* L12 Pt3Fe (Pm-3m): PBEsol (remark: not the ground state) density of electronic states g(E) within roughly 0.2 eV on either side of the Fermi level 1.107 states/eV per atom, mean Fermi speed 3.042 10⁵ m/s, spin polarization ratio near the Fermi energy -36.42 %, largest local spin magnetic moment μ_spin 3.268 μ_B [experimental value: ordered moment = 3.3 μB (Cu3Au type, for Fe, 0 K, saturation moment)]
* CdIn2SnSb4 (Cm): PBEsol (remark: doubtful) density of electronic states g(E) within roughly 0.2 eV on either side of the Fermi level 0.052 states/eV per atom
* HfZrCN (R3m): PW91 density of electronic states g(E) within roughly 0.2 eV on either side of the Fermi level 0.251 states/eV per atom
* TaTi3Si2Ge2 (Pmmm): WC density of electronic states g(E) within roughly 0.2 eV on either side of the Fermi level 0.607 states/eV per atom
* Fe3Co2Pd (P-3m1): PBEsol density of electronic states g(E) within roughly 0.2 eV on either side of the Fermi level 1.065 states/eV per atom, spin polarization ratio near the Fermi energy -73.88 %, largest local spin magnetic moment μ_spin 2.756 μ_B
* T′-lanthanum cuprate (I4/mmm), applied [100]–[001] shear of +0.75%: PBEsol (remark: doubtful) density of electronic states g(E) within roughly 0.2 eV on either side of the Fermi level 0.132 states/eV per atom
* WC-type niobium nitride, +1.5% biaxial (11-20) strain at constant perpendicular cell length: r2SCAN density of electronic states g(E) within roughly 0.2 eV on either side of the Fermi level 0.068 states/eV per atom
* TiNbN2 (P4/mmm): rSCAN density of electronic states g(E) within roughly 0.2 eV on either side of the Fermi level 0.472 states/eV per atom
* Pt2Ni2SiGe3 (Pm), (010) in-plane biaxial strain of +3%: LAK density of electronic states g(E) within roughly 0.2 eV on either side of the Fermi level 0.306 states/eV per atom
* niobium (Nb) (Im-3m): revPBE density of electronic states g(E) within roughly 0.2 eV on either side of the Fermi level 1.555 states/eV per atom, mean Fermi speed 5.456 10⁵ m/s, G_H 27.26 GPa, VRH Young's modulus 77.50 GPa, elastic stiffness constant C11 235.6 GPa, elastic stiffness constant C12 129.3 GPa [experimental value: shear modulus = 38 GPa (annealed), Young's modulus = 105 GPa (293 K, isotropic aggregate), C11 = 247.4 GPa (bcc, single crystal, ultrasonic), C12 = 133 GPa (bcc)]
* L21 TiCo2Sn, +2% strain applied along the [110] axis: PBE (remark: doubtful) density of electronic states g(E) within roughly 0.2 eV on either side of the Fermi level 0.314 states/eV per atom, spin polarization ratio near the Fermi energy 68.93 %
* antiperovskite Cr3GaN (Pm-3m), +2% biaxial strain in the (001) plane, other dimensions held: SCAN density of electronic states g(E) within roughly 0.2 eV on either side of the Fermi level 0.907 states/eV per atom
* rock-salt TiC (Fm-3m): PBEsol density of electronic states g(E) within roughly 0.2 eV on either side of the Fermi level 0.150 states/eV per atom, G_H 189.1 GPa, VRH Young's modulus 459.4 GPa, elastic stiffness constant C11 559.0 GPa, elastic stiffness constant C12 123.5 GPa, elastic stiffness constant C44 172.1 GPa [experimental value: shear modulus = 186 GPa (single crystal, 298 K, carbon-deficient, C/Ti 0.91), Young's modulus = 450 GPa (refractory fibre), C11 = 513 GPa (halite, single crystal), C12 = 113 GPa (cubic, single crystal, 298 K), C44 = 175 GPa (NaCl structure)]
* Pt2PdNiSi4 (Pm), (001) in-plane biaxial strain of +1.5%: PBEsol density of electronic states g(E) within roughly 0.2 eV on either side of the Fermi level 0.248 states/eV per atom, strain energy per atom 5.157 meV per atom, direction-averaged in-plane stress σ_ip (positive for tension) 3.945 GPa
* Ni5AuSn2 (Amm2): PBEsol+SOC density of electronic states g(E) within roughly 0.2 eV on either side of the Fermi level 0.603 states/eV per atom
* NaCuB2Te4 (I422), under 8 GPa pressure: vdW-DF density of electronic states g(E) within roughly 0.2 eV on either side of the Fermi level 0.108 states/eV per atom
* Fe3Co3Si2 (R3m): WC density of electronic states g(E) within roughly 0.2 eV on either side of the Fermi level 0.549 states/eV per atom, spin polarization ratio near the Fermi energy -18.38 %, largest local spin magnetic moment μ_spin 2.620 μ_B
* Al4TeSeS2 (Fmm2): PBEsol density of electronic states g(E) within roughly 0.2 eV on either side of the Fermi level 0.101 states/eV per atom
* MoIr (R-3m), (0001) in-plane biaxial strain of +1.5%: r2SCAN density of electronic states g(E) within roughly 0.2 eV on either side of the Fermi level 0.760 states/eV per atom, mean Fermi speed 6.523 10⁵ m/s, strain energy per atom 13.64 meV per atom, direction-averaged in-plane stress σ_ip (positive for tension) 9.681 GPa
* A15 Mo3Ga, +0.75% strain applied along the [001] axis: PBE density of electronic states g(E) within roughly 0.2 eV on either side of the Fermi level 0.462 states/eV per atom, strain energy per atom 0.889 meV per atom, applied uniaxial stress (σ > 0 for tension) 2.676 GPa
* GeGa2Te4 (R-3m): r²SCAN+rVV10 density of electronic states g(E) within roughly 0.2 eV on either side of the Fermi level 0.298 states/eV per atom
* TiLi2Al (Fm-3m): r2SCAN density of electronic states g(E) within roughly 0.2 eV on either side of the Fermi level 0.548 states/eV per atom, mean Fermi speed 3.536 10⁵ m/s, G_H 50.00 GPa, VRH Young's modulus 118.2 GPa, elastic stiffness constant C11 95.68 GPa, elastic stiffness constant C12 45.13 GPa
* AuTe2I (Pmma), (010) in-plane biaxial strain of -1.5%: r2SCAN (remark: doubtful) density of electronic states g(E) within roughly 0.2 eV on either side of the Fermi level 0.104 states/eV per atom
* vacancy-ordered double perovskite cesium hexachloromolybdate(IV) (Fm-3m): AM05 density of electronic states g(E) within roughly 0.2 eV on either side of the Fermi level 0.754 states/eV per atom, spin polarization ratio near the Fermi energy 100 %, largest local spin magnetic moment μ_spin 1.646 μ_B